DFT results

Task: estimate the rev-vdW-DF2 result for the band of the bend of OH bonded to Si (one mode per cell) at the reacting site before the step O-HfCl(OH)2* + H2O → O-Hf(OH)3* + HCl (earlier: HfCl4 binds at O-H and loses Cl as HCl, then H2O replaces the grafted group's Cl with OH, releasing HCl (twice)) on α-cristobalite SiO2(101) with 4.9 single silanols per nm² (1.6 nm² cell) (remark: not checked against measurements).
Answer: IR intensity per cell with the field normal to the surface 34 km/mol